Simulation summary

The reaction Si-O + H2 → Si-H + H-O of one molecule with one Si-O bond in amorphous Si4O5N2 network (before reaction, with the molecule sitting by one 1.62 Å bond taken as typical, where the attacked silicon bonds to 3 O and 1 N and the departing oxygen bridges 2 Si at 124°) was studied in r2SCAN+rVV10 (remark: a learned potential made the glass), where its Bader atomic charge Q of the attacked silicon centre equals 3.23 e, its leaving O Bader charge equals -1.63 e, its Bader charge on the attacking H atom of the molecule equals 0.03 e and its Bader charge of the transferred hydrogen equals -0.04 e. The reaction Si-C + HBr → Si-Br + H-C of one molecule with one Si-C bond in amorphous silicon oxycarbide with 9% C and no H (modelled as Si42C10O64) (at one 1.88 Å bond picked for a low transition state, with the attacked Si bonded to 2 O and 2 C, and the leaving C to 4 Si at angles of 87°, 109° and 139° to the bond, with the molecule beside it, before it reacts) was studied in r2SCAN+rVV10 (remark: the glass is a bond-switching model), where its Bader atomic charge Q of the attacked silicon centre equals 3.02 e, its leaving C Bader charge equals -2.75 e, its AIM charge on the bromine atom from the reactant molecule equals -0.17 e and its Bader charge of the transferred hydrogen equals 0.18 e. The reaction Si-O + HCl → Si-Cl + H-O of one molecule with one Si-O bond in densified amorphous SiO2 (at one 1.65 Å bond picked for a low transition state, with the attacked Si bonded to 4 O, and the leaving O to 2 Si at an angle of 116° to the bond, at the transition state) was studied in r2SCAN+rVV10 (remark: the glass is a bond-switching model), where its Bader atomic charge Q of the attacked silicon centre equals 3.18 e, its leaving O Bader charge equals -1.48 e, its AIM charge on the chlorine atom from the reactant molecule equals -0.74 e and its Bader charge of the transferred hydrogen equals 0.67 e. Within r2SCAN+rVV10, the reaction Si-Si + HCl → Si-Cl + H-Si of one molecule with one Si-Si bond in a-SiO_x with x = 1.5 (simulation cell: Si44O66) (at one 2.42 Å bond picked for a low product, with the attacked Si bonded to 2 O and 2 Si, and the leaving Si to 2 O and 2 Si at angles of 102°, 111° and 117° to the bond, before the molecule comes) (remark: the glass is a bond-switching model) is found to have a Bader atomic charge Q of the attacked silicon centre of 1.64 e and a leaving Si Bader charge of 1.68 e. Within r2SCAN+rVV10, the reaction Si-H + HBr → Si-Br + H2 of one molecule with one Si-H bond in Si-rich hydrogenated amorphous silicon nitride (a-SiN:H, 13 at.% H, Si52N56H16 supercell) (at one 1.48 Å bond picked for a low transition state, with the attacked Si bonded to 1 H and 3 N, and the leaving H to 1 Si, with the molecule beside it, before it reacts) (remark: the glass is a bond-switching model) is found to have a Bader atomic charge Q of the attacked silicon centre of 2.98 e, a leaving H Bader charge of -0.67 e, an AIM charge on the bromine atom from the reactant molecule of -0.27 e and a Bader charge of the transferred hydrogen of 0.20 e. The reaction Si-O + NH3 → Si-NH2 + H-O of one molecule with one Si-O bond in amorphous Y2Si2O7 network (at one 1.61 Å bond picked for a low transition state, with the attacked Si bonded to 4 O, and the leaving O to 1 Si and 2 Y at angles of 120° and 130° to the bond, before the molecule comes) was studied in r2SCAN+rVV10 (remark: a learned potential made the glass), where its Bader atomic charge Q of the attacked silicon centre equals 3.23 e and its leaving O Bader charge equals -1.56 e. Within r2SCAN+rVV10, the reaction Si-CH3 + H2S → Si-SH + CH4 of one molecule with one Si-CH3 bond in organosilicate glass (SiCOH) with one methyl group to three Si (modelled as Si30C10O55H30) (at one 1.84 Å bond picked as typical, with the attacked Si bonded to 3 O and 1 C, and the leaving C to 3 H and 1 Si at angles of 110°, 111° and 111° to the bond, before the molecule comes) (remark: the glass is a bond-switching model) is found to have a Bader atomic charge Q of the attacked silicon centre of 3.15 e and a leaving C Bader charge of -0.76 e. The reaction Si-O + HCl → Si-Cl + H-O of one molecule with one Si-O bond in amorphous SiOCN with 11 at.% H (Si40O40N18C10H14 model) (saddle-point configuration for one bond chosen for a low-lying TS, originally 1.62 Å long, with target Si attached to 3 O and 1 N and departing O to 2 Si at 111° relative to the bond) was studied in r2SCAN+rVV10 (remark: the glass is a bond-switching model; the attacked bond doesn't fully break), where its Bader atomic charge Q of the attacked silicon centre equals 3.17 e, its leaving O Bader charge equals -1.52 e, its AIM charge on the chlorine atom from the reactant molecule equals -0.75 e and its Bader charge of the transferred hydrogen equals 0.67 e. The reaction Si-C + H2S → Si-SH + H-C of one molecule with one Si-C bond in organosilicate glass (SiCOH) with CH2 as a quarter of its bridges (modelled as Si32C16O48H32) (at one 1.9 Å bond picked for a low product, with the attacked Si bonded to 1 O and 3 C, and the leaving C to 2 H and 2 Si at angles of 108°, 109° and 117° to the bond, at the transition state) was studied in r2SCAN+rVV10 (remark: the glass is a bond-switching model), where its Bader atomic charge Q of the attacked silicon centre equals 2.79 e, its leaving C Bader charge equals -1.26 e, its AIM charge on the sulfur atom from the reactant molecule equals -0.29 e and its Bader charge of the transferred hydrogen equals 0.26 e. The reaction Si-O + HCl → Si-Cl + H-O of one molecule with one Si-O bond in a-SiO_x with x = 1.75 (simulation cell: Si40O70) (at one 1.62 Å bond picked as typical, with the attacked Si bonded to 3 O and 1 Si, and the leaving O to 2 Si at an angle of 156° to the bond, with the molecule beside it, before it reacts) was studied in r2SCAN+rVV10 (remark: the glass is a bond-switching model), where its Bader atomic charge Q of the attacked silicon centre equals 2.39 e, its leaving O Bader charge equals -1.63 e, its AIM charge on the chlorine atom from the reactant molecule equals -0.32 e and its Bader charge of the transferred hydrogen equals 0.32 e. The reaction Si-O + H2S → Si-SH + H-O of one molecule with one Si-O bond in amorphous HfSiO4 network (product state of a bond of 1.66 Å taken as typical, attacked Si having 4 O neighbours, leaving O having 1 Si and 2 Hf neighbours at 100° and 101° from the bond) was studied in r2SCAN+rVV10 (remark: a learned potential made the glass; other bonds change too), where its Bader atomic charge Q of the attacked silicon centre equals 3.10 e, its leaving O Bader charge equals -1.30 e, its AIM charge on the sulfur atom from the reactant molecule equals -0.67 e and its Bader charge of the transferred hydrogen equals 0.64 e. Within r2SCAN+rVV10, the reaction Si-H + H2S → Si-SH + H2 of one molecule with one Si-H bond in amorphous Si:H at 10 at.% H concentration (cell composition H12Si108) (at one 1.5 Å bond picked for a low product, with the attacked Si bonded to 1 H and 3 Si, and the leaving H to 1 Si, in the product) (remark: a learned potential made the glass) is found to have a Bader atomic charge Q of the attacked silicon centre of 0.57 e and an AIM charge on the sulfur atom from the reactant molecule of -0.63 e. Within r2SCAN+rVV10, the reaction Si-N + HCl → Si-Cl + H-N of one molecule with one Si-N bond in amorphous Si2N2O (at one 1.73 Å bond picked for a low transition state, with the attacked Si bonded to 1 O and 3 N, and the leaving N to 3 Si at angles of 93° and 156° to the bond, in the product) (remark: a learned potential made the glass; the attacked bond doesn't fully break) is found to have a Bader atomic charge Q of the attacked silicon centre of 3.08 e, a leaving N Bader charge of -2.05 e, an AIM charge on the chlorine atom from the reactant molecule of -0.78 e and a Bader charge of the transferred hydrogen of 0.48 e. The reaction Si-O + H2 → Si-H + H-O of one molecule with one Si-O bond in amorphous Al2SiO5 network (representative Si–O bond of 1.64 Å, attacked Si 4-coordinated by O, leaving O bonded to 1 Si and 2 Al at 128° and 132° to the bond, reactant complex with the molecule alongside) was studied in r2SCAN+rVV10 (remark: a learned potential made the glass), where its Bader atomic charge Q of the attacked silicon centre equals 3.22 e, its leaving O Bader charge equals -1.66 e, its Bader charge on the attacking H atom of the molecule equals 0.04 e and its Bader charge of the transferred hydrogen equals -0.04 e. Within r2SCAN+rVV10, the reaction Si-O + HF → Si-F + H-O of one molecule with one Si-O bond in amorphous Na2Si2O5 (at one 1.57 Å bond picked for a low transition state, with the attacked Si bonded to 4 O, and the leaving O to 1 Si and 3 Na at angles of 94°, 99° and 127° to the bond, with the molecule beside it, before it reacts) (remark: a learned potential made the glass; other bonds change too) is found to have a Bader atomic charge Q of the attacked silicon centre of 3.22 e, a leaving O Bader charge of -1.61 e, an AIM charge on the fluorine atom from the reactant molecule of -0.81 e and a Bader charge of the transferred hydrogen of 0.72 e. The reaction Si-CH3 + H2S → Si-SH + CH4 of one molecule with one Si-CH3 bond in non-crystalline SiC hydrogenated to 42 at.% H (cell formula Si40C44H60) (at the TS of a representative 1.88 Å Si–C bond, attacked Si with 4 C neighbours, leaving C with 3 H and 1 Si at 106°, 108°, 120° to the bond) was studied in r2SCAN+rVV10 (remark: the glass is a bond-switching model), where its Bader atomic charge Q of the attacked silicon centre equals 2.68 e, its leaving C Bader charge equals -0.22 e, its AIM charge on the sulfur atom from the reactant molecule equals -0.54 e and its Bader charge of the transferred hydrogen equals 0.00 e. The reaction Si-O + CH3OH → Si-OCH3 + H-O of one molecule with one Si-O bond in organosilicate glass (SiCOH) with one methyl group to each Si (modelled as Si22C22O33H66) (at one 1.63 Å bond picked as typical, with the attacked Si bonded to 3 O and 1 C, and the leaving O to 2 Si at an angle of 148° to the bond, with the molecule beside it, before it reacts) was studied in r2SCAN+rVV10 (remark: the glass is a bond-switching model), where its Bader atomic charge Q of the attacked silicon centre equals 3.15 e, its leaving O Bader charge equals -1.65 e, its AIM charge on the oxygen atom from the reactant molecule equals -1.19 e and its Bader charge of the transferred hydrogen equals 0.63 e. Within r2SCAN+rVV10, the reaction Si-O + HF → Si-F + H-O of one molecule with one Si-O bond in amorphous La2Si2O7 network (single Si–O bond (1.61 Å) selected for a low-lying transition state, with the Si under attack coordinated by 4 O and the leaving O coordinated by 1 Si + 2 La, angles to the bond 121° and 125°, product state) (remark: a learned potential made the glass; other bonds change too; the attacked bond doesn't fully break) is found to have a Bader atomic charge Q of the attacked silicon centre of 3.23 e, a leaving O Bader charge of -1.45 e, an AIM charge on the fluorine atom from the reactant molecule of -0.87 e and a Bader charge of the transferred hydrogen of 0.64 e. Within r2SCAN+rVV10, the reaction Si-O + H2 → Si-H + H-O of one molecule with one Si-O bond in amorphous MgSiO3 network (at one 1.62 Å bond picked for a low product, with the attacked Si bonded to 4 O, and the leaving O to 1 Si and 2 Mg at angles of 91° and 170° to the bond, before the molecule comes) (remark: a learned potential made the glass) is found to have a Bader atomic charge Q of the attacked silicon centre of 3.21 e and a leaving O Bader charge of -1.64 e.